Computed values

- MoSi2Ti in Pmm2, #25: SCAN density of states within about 0.2 eV of the Fermi energy 0.418 states/eV per atom, average v_F 5.721 10⁵ m/s